When a Mn atom (in C7H9Mn; bonded to 5 C, and to Si of the surface) of the adsorbed product of the step Si-H* + Mn(EtCp)2 → Si-Mn(EtCp)* + EtCpH on Si(100)-(2×1):H with H–Si–Si–H dimers (surface coverage 0.85 nm⁻²) is calculated with PBEsol ΔSCF on r2SCAN+rVV10 geometries (remark: its lab check passed, but had no case like this; its calibration, in a metal, may not carry over; the product may have lower forms; less sure, as electrons probably drifted into a level that the hole pulls down; about the mean of a spin-split line; less sure for a transition metal in a compound), the Mn 2p3/2 binding energy (referenced to the vacuum level of the adsorbate-free surface, calibrated to one measured line) is 645.23 eV.